Computed values

At the transition-state theory on HSE06-D3(BJ)//r2SCAN+rVV10 with a ωB97M-V cluster correction level, the reaction H(g) + Cl* → HCl(g) (abstraction by a radical) at a surface Si atom on chlorine-covered silicon (001) 2×1 surface (2.36 nm² cell) (remark: r2SCAN+rVV10 missed its lab check on barriers) shows a log₁₀ of the rate of crossing the barrier from the gas, per free site, in s⁻¹, at p = 1 Torr and T = 400 °C of 1.9, a log₁₀ of the rate of crossing the barrier from the gas, per free site, in s⁻¹, at p = 1 Torr and T = 600 °C of 2.9, a log₁₀ of the rate of crossing the barrier from the gas, per free site, in s⁻¹, at p = 1 Torr and T = 800 °C of 3.5 and a log₁₀ of the rate of crossing the barrier from the gas, per free site, in s⁻¹, at p = 1 Torr and T = 1000 °C of 3.9.

According to transition-state theory on ωB97M-V//r2SCAN+rVV10 with a CCSD(T) cluster correction, the etch step (*CH2)2(*O)SiF + HCl(g) → (*CH2)(*O)SiClF + *CH3 (HCl breaking the Si-C back bond; CH2 in place of two of the site's O neighbours) on α-cristobalite SiO2(101) with 4.9 single silanols per nm² (1.63 nm² cell) (remark: r2SCAN+rVV10 missed its lab check on barriers) has a log10 of the rate per vacant site in s⁻¹ for barrier crossing from the gas phase, 1 Torr and 25 °C of -29.4, a log10 of the rate per vacant site in s⁻¹ for barrier crossing from the gas phase, 1 Torr and 250 °C of -15.9, a log10 of the rate per vacant site in s⁻¹ for barrier crossing from the gas phase, 1 Torr and 600 °C of -8.6, a log10(k/s⁻¹) from the adsorbed state at 25 °C of -26.7, a log10(k/s⁻¹) from the adsorbed state at 250 °C of -10.1 and a log10(k/s⁻¹) from the adsorbed state at 600 °C of -1.4.